Mg₃Pt₁₂Au (P4/mmm)
functional: BEEF-vdW
average DOS within approximately ±0.4 eV of the Fermi level: 0.863 states/eV per atom

HfZr₂MoC₄ (010) (C2/m), film thickness 6.4 Å
functional: HSE12
calculated VBM–CBM gap: 0.0 eV

Hf₃Zr₉Mo₃C₁₃F₂ (P1), dopants far apart
functional: r2SCAN+SOC
remark: doubtful: it includes the strain energy of another functional's geometry
energy of the pair relative to the two isolated defects: -0.734 eV

Te₂As₂Se (R3̄m), two-dimensional structure, thickness 1 layer
functional: mTASK
calculated min. direct gap: 1.240 eV

Sn₃CuO₄ (Amm2)
functional: MS-PBEl
average DOS within approximately ±0.2 eV of the Fermi level: 0.222 states/eV per atom

Fe₅Si₃ (P6₃/mcm), Fe-site Pt (15-fold site), 1 out of 20
functional: r2SCAN+rVV10
average DOS within approximately ±0.4 eV of the Fermi level: 0.610 states/eV per atom
spin polarisation of the electronic states near the Fermi level: -56.19 %
cell spin magnetic moment: 35.52 Bohr magnetons
largest atomic spin magnetic moment: 2.360 Bohr magnetons

V₂HfMoO₈ (010) (Cmm2), film thickness 10.0 Å
functional: HSE06
WF: 5.4 eV

SrMgSi (100) (Pnma), film thickness 15.5 Å
functional: r2SCAN
calculated min. direct gap: 0.155 eV

Mg₂Pd₃Sb (C2/m)
functional: PBEsol
average DOS within approximately ±0.4 eV of the Fermi level: 0.344 states/eV per atom

CdHgIn₈Sb₈Se₂ (Cm)
functional: optPBE-vdW
E_mix (ref. CdIn₄Sb₄Se and HgIn₄Sb₄Se, both R3m): -1.090 meV/atom

Si₇C₃ (Cm)
functional: r2SCAN
average DOS within approximately ±0.4 eV of the Fermi level: 0.113 states/eV per atom

beta-Li₃PO₄ (Pmn2₁), O-site Br (site 3 of 3), 1 out of 16
functional: LDA
remark: doubtful: it includes the strain energy of another functional's geometry
substitution energy: 6.3 eV

Cd₅STe₄ (Cm), Te-site Se (site 4 of 4), 1 out of 12
functional: evGW0@r2SCAN
calculated maximum bandgap in the neighbourhood of the Fermi energy: 1.344 eV
calculated HOMO-LUMO energy gap ΔE_HL: 1.344 eV

NbAu2Ag (P4/mmm), (110) surface, 8.1 Å film
functional: r2SCAN
mean nearest-neighbor separation: 2.834 Å
distance between the top and bottom atomic planes of the slab: 6.252 Å
minimum distance between any two atoms: 2.783 Å

MgZr₂Ti (P4/mmm)
functional: MACE-MPA-0 (machine-learned potential)
mean atomic volume: 22 Å3/atom

CsO₃Br (R3m)
functional: DD-r2SCANH
calculated maximum bandgap in the neighbourhood of the Fermi energy: 8.196 eV
calculated HOMO-LUMO energy gap ΔE_HL: 8.196 eV

skutterudite YRu₄P₁₂, P-site Sb, 1 out of 24
functional: rVV10
remark: doubtful: it includes the strain energy of another functional's geometry
substitution energy: 1.3 eV

GaAlAsSb (Pmm2), (010) surface, 18.8 Å film
functional: HISS
conduction band minimum below the vacuum level: 4.0 eV

TiBi2 (I4/mcm)
functional: PBEsol
average DOS within approximately ±0.2 eV of the Fermi level: 0.593 states/eV per atom
arithmetic mean of the Voigt and Reuss shear moduli: 39.31 GPa
E_VRH: 101.7 GPa
second-order elastic constant C11: 155.2 GPa
second-order elastic constant C12: 30.56 GPa
second-order elastic constant C13: 58.50 GPa

HfZrCoNi (110) (Amm2), film thickness 3.8 Å
functional: vdW-DF2
remark: doubtful: it includes the strain energy of another functional's geometry
surface energy σ: 1.7 J/m2

Ag₃Hg (Pm3̄m), Hg-site Sn, 1 out of 8
functional: WC
average DOS within approximately ±0.4 eV of the Fermi level: 0.269 states/eV per atom

Ti₃GaC (Cmmm)
functional: r2SCAN+D3(BJ)-ATM
average DOS within approximately ±0.4 eV of the Fermi level: 0.625 states/eV per atom

ZrPdIn₂ (001) (Cmcm), film thickness 3.5 Å
functional: optB88-vdW
WF: 4.3 eV

SrMg₂V₂O₈ (R3m)
functional: PBEsol+U
remark: doubtful
hole effective mass (harmonic mean over directions): 1.984 m_0

Al₆P₂AsSb₃ (P3m1), neutral antisite P on the As sublattice, supercell size: 48 atoms, reference: pure elements
functional: vdW-DF3-opt2
remark: doubtful: it includes the strain energy of another functional's geometry
ΔE_f: -0.2 eV

Ga₂Al₂S₂TeSe₃ (P1)
functional: PBEsol
electron effective mass: 0.23 m_0

Mg₅In₂Sn₂, slab cut parallel to the (001) plane, ~12 Å thick, indexed on the ordered crystal's axes, outermost In replaced by Cd
functional: r2SCAN
calculated VBM–CBM gap: 0.0 eV

LiCo2O4 (Fd-3m), neutral Co-on-Li antisite, 28-atom cell
functional: r2SCAN+rVV10
average DOS within approximately ±0.4 eV of the Fermi level: 0.702 states/eV per atom
spin polarisation of the electronic states near the Fermi level: 41.93 %
cell spin magnetic moment: 0.565 Bohr magnetons
largest atomic spin magnetic moment: 2.478 Bohr magnetons

TiRh5 (Cmmm), (100) surface, 7.6 Å film
functional: vdW-DF3-opt1
average DOS within approximately ±0.2 eV of the Fermi level: 1.355 states/eV per atom

K₄AgAuP₂ (C2/m), neutral vacant Ag site, 32-atom supercell
functional: HSE06
calculated maximum bandgap in the neighbourhood of the Fermi energy: 0.739 eV
calculated HOMO-LUMO energy gap ΔE_HL: 0.145 eV
cell spin magnetic moment: 1 Bohr magnetons
largest atomic spin magnetic moment: 0.233 Bohr magnetons

RbSnCl₂I (001) (P2₁/m), film thickness 8.2 Å
functional: r2SCAN
remark: doubtful: the cell's symmetry or starting geometry may have kept it from a lower structure
E_vac − E_VBM: 5.5 eV

L21 TiCo₂Al, Al-site W, 1 out of 8
functional: r2SCAN
substitution energy: 1.9 eV